Computed values

According to r2SCAN+rVV10, Rh₂TeSeBr₂ (space group Cm) has an electron occupation of the 4p subshell per selenium atom of 4.2, a normalized first moment of the occupied Se 4p projected density of states about the VBM of -3.43 eV, an electron occupation of the 4p subshell per bromine atom of 5.3 and a normalized first moment of the occupied Br 4p projected density of states about the VBM of -3.69 eV.